compound	method	remark	result
ScSi/Si(100) contact, with segregated S	r2SCAN with HSE06 band edges	this method failed its lab check	electron barrier 0.30 eV; hole barrier 0.82 eV
tetragonal MnPt(101)/rhombohedral MoS2(0001) stack	r2SCAN+rVV10 with HSE06 band edges	this method failed a lab check: a barrier's change between two metals on one substrate	electron barrier 0.60 eV; hole barrier 0.81 eV
monoclinic TaAs2(20-1)/tetragonal CdSiAs2(110) stack	r2SCAN+rVV10 with HSE06 band edges	this method failed a lab check: a barrier's change between two metals on one substrate	electron barrier 0.69 eV; hole barrier 0.77 eV
P63/mmc Zr(10-11) on P42/mnm TiO2(110)	r2SCAN+rVV10	-	shortest distance across 2.14 Å; interface dipole -1.22 eV
Be/In2AsP(110) contact	r2SCAN meta-GGA	-	interface energy 1.58 J/m²
amorphous B0.8Mg0.2O1.4 on GaN	r2SCAN with hybrid band edges	a learned potential made the glass	hole barrier 1.617 eV
Cmmm BiTi8O7(010) on Fm-3m NdSe(100)	r2SCAN+rVV10	-	work of separation 1.35 J/m²; shortest distance across 2.33 Å; contact potential 1.84 eV
Ta/CdS(0001) contact	r2SCAN with HSE06 band edges	this method failed a lab check: a barrier's change between two contacts on one III–V crystal; this method failed a lab check: a barrier's change between two nitrides or other such compounds on Si or Ge	electron barrier 0.02 eV; hole barrier 2.14 eV
trigonal Te(10-10)/trigonal CaMg2Sb2(10-11)	r2SCAN+rVV10	-	work of separation 0.42 J/m²; shortest distance across 2.85 Å; interface dipole 0.61 eV
P21/m ZrS3(001) on Fm-3m BaTe(100)	r2SCAN+rVV10 with HSE06 band edges	-	valence offset (film less substrate) -1.59 eV; conduction offset (film less substrate) -1.67 eV
1L TiS3/NbC(100)	r2SCAN+rVV10	the sheet didn't stay whole	unrelaxed work of separation 0.861 J/m²; spacing 2.948 Å; work function of the contact 3.713 eV; change of vacuum level on adding the sheet 1.164 eV
CuZn/3C-SiC(110) contact	r2SCAN meta-GGA	-	interface energy 2.19 J/m²